Computed values

At the DFT (PBEsol) level, antipolar orthorhombic (Pbca) ZrO2 with Sc on 6.25% of the cation sites and compensating vacancies on 1.56% of the O sites (clamped to the polar phase's (111) plane at -2% biaxial strain, in its own lowest orientation, one quasi-random Zr30Sc2O63 cell) (remark: not checked against measurements) shows a calculated Eg (counting any defect levels) of 3.38 eV.

According to HSE06 on r²SCAN+rVV10 geometries, an anatase TiO₂ supercell of 8 formula units with 1 Sr substituting for Ti and 2 F for O (lowest arrangement found, stress-free, space group P-42m) (remark: not checked against measurements) has a calculated Eg of 3.63 eV.

At the DFT (PBEsol) level, centrosymmetric orthorhombic (Pbcn) HfO₂ with Nd dopants on 6.25% of the metal sites and dopant-compensating vacancies on 1.56% of the O sites (stress-free, one quasi-random Hf30Nd2O63 cell) (remark: not checked against measurements; 4f levels left out) shows a calculated Eg (counting any defect levels) of 3.48 eV.

At the HSE06 on r²SCAN+rVV10 geometries level, rocksalt MgO with 2 Mg replaced by Be in a supercell of 16 formula units (one quasi-random cell, stress-free, space group Cm) (remark: not checked against measurements) shows a calculated Eg of 6.44 eV.

At the HSE06 on r²SCAN+rVV10 geometries level, rutile TiO₂ with 1 Be substituting for Ti and 1 Be interstitial per 8 formula units (lowest arrangement found, stress-free, space group P1) (remark: not checked against measurements; the rutile cell is partly reconstructed) shows a calculated Eg of 3.85 eV.

According to DFT (PBEsol), rs-GaN with 6.25% Ge and 2.08% charge-compensating vacancies on the cation sites (stress-free, one quasi-random Ga44Ge3N48 cell) (remark: the same calculation in HSE06 missed its lab check) has a calculated Eg (counting any defect levels) of 0.52 eV.

At the HSE06 on r²SCAN+rVV10 geometries level, wurtzite-structure Al₀.₇₅Sc₀.₂₅N with 8.33% of its cation sites occupied by In (stress-free, one quasi-random Al32Sc12In4N48 cell, uniform polarization reversal through the layered hexagonal structure) shows a calculated Eg (at the transition state) of 3.24 eV.

According to HSE06 on r²SCAN+rVV10 geometries, wurtzite Al0.75Sc0.25N with Mg on 2.08% of the cation sites and O on 2.08% of the anion sites (stress-free, one quasi-random Al35Sc12MgN47O cell) (remark: this method missed its lab check) has a calculated Eg (counting any defect levels) of 4.68 eV.

According to DFT (r2SCAN), polar orthorhombic (Pca21) Hf0.5Zr0.5O2 with N on 1.56% of the anion sites and F on 1.56% of the anion sites (stress-free, one quasi-random Hf16Zr16O62NF cell) (remark: not checked against measurements) has a calculated Eg (counting any defect levels) of 4.32 eV.

According to hybrid DFT (HSE06), lead-doped Hf₀.₅Zr₀.₅O₂, monoclinic P21/c polymorph, 9.38% cation-site substitution, 4.69% of O sites vacant as compensation (stress-free, one quasi-random Zr15Hf14Pb3O61 cell) (remark: not checked against measurements) has a calculated Eg (counting any defect levels) of 3.87 eV.

According to HSE06 on r²SCAN+rVV10 geometries, Hf₀.₅Zr₀.₅O₂ (polar orthorhombic Pca2₁) doped with Cd on 9.38% of the cation sublattice and charge-balanced by vacancies on 4.69% of O sites (stress-free, one quasi-random Zr15Hf14Cd3O61 cell, uniform polarization reversal with oxygen crossing the cation planes, through Pbcm) (remark: the polar phase is strongly distorted; a more distorted form of the stress-free polar phase is lower) has a calculated Eg (at the transition state) of 4.35 eV.

At the HSE06 on r²SCAN+rVV10 geometries level, the 180° domain wall parallel to (112̄0) in AlN (wurtzite, P6_3mc) (the armchair inversion boundary, at +3% biaxial strain across the polar axis) (remark: not checked against measurements; small changes of the gap are unreliable) shows a calculated Eg (of a single domain, on the supercell's k-mesh) of 4.99 eV, a calculated Eg (with the walls, on the supercell's k-mesh) of 4.88 eV, a valence-band edge shift with respect to the single domain of 0.08 eV and a ΔEc relative to a single domain of -0.03 eV.

According to r²SCAN+rVV10, the (010) 180° DW in polar Pca21-phase Hf₀.₅Zr₀.₅O₂ (with the tetragonal pattern reversed and the polar layers shifted by half a cell, cations ordered in planes that alternate along c, at -3% biaxial strain across the polar axis) (remark: not checked against measurements) has a calculated Eg (of a single domain, on the supercell's k-mesh) of 4.49 eV, a calculated Eg (with the walls, on the supercell's k-mesh) of 3.97 eV, a valence-band edge shift with respect to the single domain of 0.32 eV and a ΔEc relative to a single domain of -0.20 eV.

At the HSE06 on r²SCAN+rVV10 geometries level, HfO₂ in the antipolar orthorhombic phase, space group Pbca (No. 61) (clamped to the polar phase's (101) plane at 0% biaxial strain, in its own lowest orientation) (remark: not checked against measurements) shows a calculated Eg of 6.04 eV.

According to DFT (LDA), polar orthorhombic ZrO₂ with Ti substituting for 6.25% of the cations (clamped to the polar phase's (111) plane at -2% biaxial strain, in its own lowest orientation, one quasi-random Zr30Ti2O64 cell) (remark: not checked against measurements) has a calculated Eg (counting any defect levels) of 3.11 eV.

According to HSE06 on r²SCAN+rVV10 geometries, polar orthorhombic HfO₂ with Ti substituting for 6.25% of the cations (stress-free, one quasi-random Hf30Ti2O64 cell, uniform polarization reversal with the polar and spacer layers swapping roles) has a calculated Eg (at the transition state) of 5.14 eV.